Within r2SCAN with semicore states, a Zn atom (bonded to 4 O at 1.90 to 2.11 Å) in amorphous InZnO_x (In/Zn = 1/5) (quenched structure 3, no defects) (remark: such values missed their lab check; a learned potential made the glass) is found to have a C_Q (e²qQ/h) of ⁶⁷Zn of -26.5 MHz. Within LAK on r2SCAN geometries, a Zn atom (bonded to 4 O; 2.29 Å from the defect) at an O vacancy with two H 4.1 and 4.2 Å away (charge 0; as two H on metals; the missing O was bonded to 4 In; the metals nearest to the vacant site are In at 2.3 Å, In at 2.6 Å, In at 2.6 Å, In at 2.8 Å and Zn at 3.0 Å) in amorphous InZnO_x (In/Zn = 1/2) (remark: such values missed their lab check; a learned potential made the glass; the sign means little, as η is near 1) is found to have a C_Q (e²qQ/h) of ⁶⁷Zn of -24.4 MHz. A Zn atom (bonded to 4 O at 1.92 to 2.06 Å) in amorphous Ga-Zn oxide (Ga:Zn = 1:2) (defect-free, quenched sample 6) was studied in LAK on r2SCAN geometries (remark: such values missed their lab check; a learned potential made the glass), where its C_Q (e²qQ/h) of ⁶⁷Zn equals 18.9 MHz. Within LAK on r2SCAN geometries, a Zn atom (bonded to 4 O at 1.96 to 1.99 Å) in amorphous indium gallium zinc oxide with an atomic ratio of In:Ga:Zn = 1:3:6 (quenched structure 7, no defects) (remark: such values missed their lab check; a learned potential made the glass) is found to have a C_Q (e²qQ/h) of ⁶⁷Zn of -12.1 MHz. A Zn atom (bonded to 4 O; 3.92 Å from the defect) at an O vacancy holding one H (charge -1; as H on metal; the missing O was bonded to 1 Ga and 3 Zn; nearest metals Zn at 1.7 Å, Zn at 1.9 Å, Ga at 2.2 Å, Zn at 2.6 Å and Ga at 3.2 Å) in amorphous GaZnO_x (Ga/Zn = 1/1) was studied in LAK on r2SCAN geometries (remark: such values missed their lab check; a learned potential made the glass; metals trap two of the electrons), where its C_Q (e²qQ/h) of ⁶⁷Zn equals 29.4 MHz. Within HSE06 on r2SCAN geometries, a Zn atom (bonded to 4 O; 3.10 Å from the defect) at interstitial H (charge -1; as H on metal; nearest metals Zn at 1.5 Å, Zn at 1.8 Å, Zn at 2.1 Å, Zn at 2.7 Å and Zn at 3.1 Å) in amorphous InZnO_x (In/Zn = 1/3) (remark: such values missed their lab check; a learned potential made the glass; usually not the lowest form at this charge) is found to have a C_Q (e²qQ/h) of ⁶⁷Zn of 14.3 MHz. A Zn atom (bonded to 4 O; 3.63 Å from the defect) at an O vacancy holding one H (charge +1; as H on metal; the missing O was bonded to 1 Ga and 2 Zn; nearest metals Ga at 1.8 Å, Zn at 1.9 Å, Zn at 2.4 Å, Zn at 3.3 Å and Zn at 3.6 Å) in amorphous GaZnO_x (Ga/Zn = 1/5) was studied in DFT (r2SCAN) (remark: such values missed their lab check; a learned potential made the glass), where its C_Q (e²qQ/h) of ⁶⁷Zn equals -25.9 MHz and its EFG tensor asymmetry equals 0.81. A Zn atom (bonded to 4 O at 1.94 to 2.05 Å) in amorphous indium gallium zinc oxide with an atomic ratio of In:Ga:Zn = 2:1:3 (quenched structure 6, no defects) was studied in r2SCAN with semicore states (remark: such values missed their lab check; a learned potential made the glass), where its C_Q (e²qQ/h) of ⁶⁷Zn equals 24.8 MHz. Within DFT (r2SCAN), a Zn atom (bonded to 4 O; 3.71 Å from the defect) at an O vacancy holding one H (charge +1; as H on metal; the missing O was bonded to 2 Ga and 1 Zn; nearest metals Ga at 1.9 Å, Ga at 1.9 Å, Zn at 2.3 Å, Zn at 3.6 Å and Zn at 3.7 Å) in amorphous indium gallium zinc oxide with an atomic ratio of In:Ga:Zn = 1:4:1 (remark: such values missed their lab check; a learned potential made the glass; the sign means little, as η is near 1) is found to have a C_Q (e²qQ/h) of ⁶⁷Zn of -17.5 MHz and an EFG tensor asymmetry of 0.91. A Zn atom (bonded to 4 O; 3.73 Å from the defect) at interstitial H (charge -1; as H on metal; nearest metals Ga at 1.6 Å, Ga at 2.7 Å, Zn at 2.8 Å, Zn at 3.0 Å and Ga at 3.0 Å) in amorphous Ga-Zn oxide (Ga:Zn = 2:1) was studied in DFT (r2SCAN) (remark: such values missed their lab check; a learned potential made the glass; usually not the lowest form at this charge; includes a lasting rearrangement of the glass), where its C_Q (e²qQ/h) of ⁶⁷Zn equals 23.1 MHz and its EFG tensor asymmetry equals 0.25. Within HSE06 on r2SCAN geometries, a Zn atom (bonded to 4 O; 3.85 Å from the defect) at an O vacancy holding one H (charge +1; as H on metal; the missing O was bonded to 3 In and 1 Zn; nearest metals In at 2.2 Å, In at 2.3 Å, Zn at 2.5 Å, In at 2.6 Å and Ga at 3.3 Å) in amorphous indium gallium zinc oxide with an atomic ratio of In:Ga:Zn = 4:1:1 (remark: such values missed their lab check; a learned potential made the glass) is found to have a C_Q (e²qQ/h) of ⁶⁷Zn of -32.0 MHz.